Simulation summary

LAK on r²SCAN geometries predicts that an In atom (bonded to 5 O; 3.77 Å from the defect) at an O vacancy (charge +2; the missing O was bonded to 4 In and 1 Zn; nearest metals Zn at 2.2 Å, In at 2.5 Å, In at 2.6 Å, In at 2.7 Å and In at 2.8 Å) in indium zinc oxide (amorphous, 5 In per 1 Zn) (remark: such values missed their lab check, which had only other elements; a learned potential made the glass) has a quadrupole coupling C_Q of ¹¹⁵In of -305 MHz.
RPBE gives a single Mo adatom on Co(0001) with Zr in a quarter of its top layer (remark: the same calculation in r2SCAN+rVV10 missed its lab check on metal adatoms; functionals disagree on its spin; the added element's arrangement is assumed) an adsorption energy from the free atom (negative if bound) of -3.999 eV.
RPBE + Boltzmann transport gives B19 AuCd (space group Pmma) (remark: the same calculation in r2SCAN missed its lab check) a phonon-limited resistivity at 673 K (along a) of 21.3 μΩ cm, a phonon-limited resistivity at 673 K (along b) of 26.0 μΩ cm, a phonon-limited resistivity at 673 K (along c) of 25.2 μΩ cm and a phonon-limited resistivity at 673 K (averaged over directions) of 24.0 μΩ cm.
r2SCAN predicts that polar orthorhombic Hf0.5Zr0.5O2 (space group 29) with cation-site Be at 9.38% and compensating O vacancies on 4.69% of the O sublattice (zero stress, single Zr15Hf14Be3O61 SQS, single domain, axis 1 ∥ long axis, axis 3 ∥ P (fluorite reference)) (remark: not checked against measurements) has a piezoelectric constant e33 of -0.80 C/m², a piezoelectric constant e31 of -1.21 C/m², a piezoelectric constant e32 of -1.11 C/m², a piezoelectric constant e15 of -0.06 C/m² and a piezoelectric constant e24 of 0.42 C/m².
r²SCAN on HSE06 geometries gives Pt on Si's site in diamond cubic Si (space group Fd-3m) (charge -1, spin 1/2, about C1 symmetry, nucleus: Si with 4 Si at 2.35 to 2.36 Å, 3.73 Å from the atom with the most spin) (remark: not the lowest state that a search found; the ground state is unsure; the isotropic part lacks core polarization) an isotropic ²⁹Si hyperfine coupling a of -34.4 MHz and an axial ²⁹Si hyperfine coupling b (A∥ = a + 2b) of -3.48 MHz.
optB88-vdW//rev-vdW-DF2 predicts that H transfer to the surface, BHOC(CF3)(CHC(CF3)(O))* → BOC(CF3)(CHC(CF3)(O))* + H*, on Ru(0001) (remark: not checked against measurements) has a reaction energy (each species adsorbed separately) of 0.05 eV.
ωB97X-D3(BJ) predicts that gaseous hfac⁺ (singlet, rearranged, cation of: the neutral radical of the hexafluoroacetylacetonato ligand) (remark: the ion is at best metastable) has a least positive Hirshfeld charge on one O atom of -0.12 e, a most positive Hirshfeld charge on one O atom of 0.07 e, a least positive Hirshfeld charge on one F atom of -0.05 e and a most positive Hirshfeld charge on one F atom of -0.02 e.
LDA predicts that wurtzite Al0.75Sc0.25N containing 16.7 at.% lanthanum relative to total cations ((0001) thin film under -2% biaxial strain, one quasirandom Al28Sc12La8N48 supercell) (remark: the same calculation in r2SCAN+rVV10 missed its lab check) has an electromechanical coupling kt² of 7.1 %.